Simulation summary

Ca2NiMnO6 (R3) by r²SCAN+U -> theoretical density 4.24 g/cm³, energy relative to competing phases 87 meV/atom
trigonal Mg15Os6Sb2H36 (P-3m1) by r²SCAN -> formation energy -0.4 eV per atom
tetragonal HoIrPtSi2 (P4/nmm) by r²SCAN -> volume per atom 17 Å³ per atom
tetragonal ZrGa2(111) surface (P4/nmm) by r²SCAN -> surface formation energy 1.0 J/m2
monoclinic Cd2As3Cl(110) surface (C2/c) by the study of adsorption in HSE06 (starting from r²SCAN+rVV10's structures) -> adsorption energy E_ads of CO calculated with the HSE06 hybrid functional -0.24 eV
matlockite-type gadolinium oxide chloride by r²SCAN -> maximum on-site magnetic moment 6.86 Bohr magnetons, magnetic polarization J 0.00 T, energy gain of the FM state over the most stable alternative spin configuration -4 meV per magnetic atom
orthorhombic Cs2Cu7Te2Se4 (Cmm2) by r²SCAN -> formation energy -0.5 eV per atom
B2 VRu (Pm-3m), no spin by r²SCAN+rVV10 -> theoretical density 9.55 g/cm³, E_coh 6.09 eV per atom, total DOS at the Fermi energy 1.47 per eV per atom
tetragonal CsPt2Si2 (I4/mmm) by GGA-PBE -> net spin moment 0.0 Bohr magnetons per atom
trigonal ScZr2Te6 (P-31m) by GGA-PBE -> net spin moment 0.0 Bohr magnetons per atom
tetragonal CeFeGe3(001) surface (I4mm) by RPBE -> RPBE ΔE_ads(*H) -0.15 eV
monoclinic SnSiS3 (P21/c) by r²SCAN+rVV10 -> volume per atom 26 Å³ per atom